Computed values

Q: What does r2SCAN+U give for CaCuPu2O8 (Cmmm)?
A: The average net Bader charge per Ca atom is 1.62 e, the average net Bader charge per Cu atom is 1.31 e, the average net Bader charge per Pu atom is 2.70 e and the average net Bader charge per O atom is -1.04 e.

Task: estimate the r2SCAN result for Ca1 La1 Pt1 Si3 (#69).
Answer: average net Bader charge per Ca atom 1.45 e, average net Bader charge per La atom 1.54 e, average net Bader charge per Pt atom -1.82 e and average net Bader charge per Si atom -0.39 e

Task: estimate the r2SCAN result for Ca1 Cd4 O5 (#87).
Answer: average net Bader charge per Ca atom 1.56 e, average net Bader charge per Cd atom 1.23 e and average net Bader charge per O atom -1.30 e

Q: What does r2SCAN give for Sr2Ag2In (C2/c)?
A: The average net Bader charge per Sr atom is 1.32 e, the average net Bader charge per Ag atom is -0.90 e and the average net Bader charge per In atom is -0.84 e.

Task: estimate the r2SCAN+rVV10 result for C3H8N10O4 (#2).
Answer: average net Bader charge per C atom 1.21 e, average net Bader charge per H atom 0.46 e, average net Bader charge per O atom -0.48 e and average net Bader charge per N atom -0.53 e

Q: What does r2SCAN give for La3 P5 Ti1 (#193)?
A: The average net Bader charge per La atom is 1.65 e, the average net Bader charge per Ti atom is 1.53 e and the average net Bader charge per P atom is -1.29 e.

Task: estimate the r2SCAN result for Ag6 Cd1 F12 (#148).
Answer: average net Bader charge per Ag atom 1.13 e, average net Bader charge per Cd atom 1.52 e and average net Bader charge per F atom -0.69 e

Q: What does r2SCAN give for Cu2 In1 Zr1 (#194)?
A: The average net Bader charge per Cu atom is -0.71 e, the average net Bader charge per Zr atom is 1.53 e and the average net Bader charge per In atom is -0.12 e.

Task: estimate the r2SCAN result for Sr3Mg9Ag2 (Immm).
Answer: average net Bader charge per Sr atom 1.27 e, average net Bader charge per Mg atom 0.28 e and average net Bader charge per Ag atom -3.17 e

Task: estimate the r2SCAN result for F12 Na1 Rb4 Zn3 (#229).
Answer: average net Bader charge per Rb atom 0.90 e, average net Bader charge per Na atom 0.90 e, average net Bader charge per Zn atom 1.59 e and average net Bader charge per F atom -0.77 e

Task: estimate the r2SCAN result for Fe3 Ni2 Rh3 (#71).
Answer: average net Bader charge per Fe atom 0.66 e, average net Bader charge per Ni atom -0.08 e and average net Bader charge per Rh atom -0.61 e

Task: estimate the r2SCAN result for Cs1 Ir1 K2 O4 (#139).
Answer: average net Bader charge per Cs atom 0.83 e, average net Bader charge per K atom 0.87 e, average net Bader charge per Ir atom 1.64 e and average net Bader charge per O atom -1.05 e

Task: estimate the r2SCAN result for Al1 N1 Nb3 (#63).
Answer: average net Bader charge per Nb atom 0.71 e, average net Bader charge per Al atom -0.37 e and average net Bader charge per N atom -1.75 e

Task: estimate the r2SCAN result for Ba2 Ga3 Zn5 (#115).
Answer: average net Bader charge per Ba atom 1.21 e, average net Bader charge per Zn atom -0.25 e and average net Bader charge per Ga atom -0.39 e

Task: estimate the r2SCAN result for Na3AlAs2 (Ibam).
Answer: average net Bader charge per Na atom 0.82 e, average net Bader charge per Al atom 1.97 e and average net Bader charge per As atom -2.21 e

Q: What does r2SCAN give for Ag1 O3 Te1 (#14)?
A: The average net Bader charge per Ag atom is 0.71 e, the average net Bader charge per Te atom is 2.88 e and the average net Bader charge per O atom is -1.20 e.